{"compound": "TaNbCo₄ intermetallic", "space_group": "F4̄3m", "system": "Fe(Co), substitution level 1/16", "method": "PBEsol", "density of states within about 0.4 eV of the Fermi level [states/eV per atom]": 1.437, "spin polarisation near the Fermi level [%]": -7.07}
{"compound": "NbWS2Se2", "space_group": "P3m1", "system": "Cl substituting for Se (next to 3 Nb), 12.5% Cl", "method": "LDA", "density of states within about 0.4 eV of the Fermi level [states/eV per atom]": 0.295}
{"compound": "LiCoAs", "space_group": "P4/nmm", "system": "neutral As-on-Co antisite, 24-atom cell", "method": "r2SCAN", "density of states within about 0.4 eV of the Fermi level [states/eV per atom]": 0.537}
{"compound": "In₄CN₃", "space_group": "Pm3̄m", "method": "WC", "density of states within about 0.4 eV of the Fermi level [states/eV per atom]": 0.327}
{"compound": "V₆FeNi intermetallic", "space_group": "Pm3̄", "method": "revTPSS", "density of states within about 0.4 eV of the Fermi level [states/eV per atom]": 0.995}
{"compound": "antifluorite dimagnesium plumbide", "system": "Al(Pb), doped with 6.25% aluminum", "method": "r2SCAN", "remark": "doubtful", "density of states within about 0.4 eV of the Fermi level [states/eV per atom]": 0.102}
{"compound": "lithium zinc gallium antimonide Li₂Zn₂GaSb", "space_group": "Pm", "system": "Sb(Zn)× (site 5 of 6), simulation box of 36 atoms", "method": "r2SCAN+SOC", "density of states within about 0.4 eV of the Fermi level [states/eV per atom]": 0.161}
{"compound": "GaSbTe₃", "space_group": "R3m", "system": "Pb(Ga), doped with 25% lead", "method": "rev-vdW-DF2", "density of states within about 0.4 eV of the Fermi level [states/eV per atom]": 0.423}
{"compound": "TaSi4C5", "space_group": "P3m1", "method": "r2SCAN", "density of states within about 0.4 eV of the Fermi level [states/eV per atom]": 0.190}
{"compound": "TiVSiGe", "space_group": "Pmm2", "system": "In substituting for Si, 25% In", "method": "PBE", "density of states within about 0.4 eV of the Fermi level [states/eV per atom]": 0.788}
{"compound": "VSi3C4", "space_group": "P3m1", "system": "B substituting for C (site 4 of 4), 1 in 16", "method": "PBE", "density of states within about 0.4 eV of the Fermi level [states/eV per atom]": 0.277, "spin polarisation near the Fermi level [%]": 17.68, "net spin moment of the cell [μB]": 2.324, "largest spin moment on one atom [μB]": 0.461}
{"compound": "filled skutterudite Fe₄LaP₁₂", "system": "Al(Fe), doped with 25% aluminum", "method": "revPBE", "density of states within about 0.4 eV of the Fermi level [states/eV per atom]": 0.180}
{"compound": "HfTi₂CN₂", "space_group": "P3̄m1", "method": "PBEsol", "density of states within about 0.4 eV of the Fermi level [states/eV per atom]": 0.307}
{"compound": "AgAl intermetallic", "space_group": "Pm", "system": "+1.5% biaxial strain in the (001) plane", "method": "r2SCAN+D4", "remark": "doubtful: the k-mesh, or the interpolation on it, may be too coarse", "density of states within about 0.4 eV of the Fermi level [states/eV per atom]": 0.291}
{"compound": "Ge₃C", "space_group": "P2/m", "system": "V(C)×, simulation box of 32 atoms", "method": "PBE", "density of states within about 0.4 eV of the Fermi level [states/eV per atom]": 0.247}
{"compound": "NiPtGeSi", "space_group": "Pm", "system": "V(Ge)× (8-fold site), simulation box of 32 atoms", "method": "r2SCAN", "density of states within about 0.4 eV of the Fermi level [states/eV per atom]": 0.291}